Within transition-state theory on RPBE//r²SCAN+rVV10, the etch step (*O)SiF3 + HCl(g) → *OH + SiClF3(g) (HCl breaking the last Si-O back bond) on α-cristobalite SiO2(101) with 4.9 single silanols per nm² (1.63 nm² cell) (remark: r2SCAN+rVV10 missed its lab check on barriers) is found to have a log10 of the rate of crossing the barrier in s⁻¹ (from the gas at 1 Torr, per free site, 25 °C) of -20.4, a log10 of the rate of crossing the barrier in s⁻¹ (from the gas at 1 Torr, per free site, 250 °C) of -10.8 and a log10 of the rate of crossing the barrier in s⁻¹ (from the gas at 1 Torr, per free site, 600 °C) of -5.6.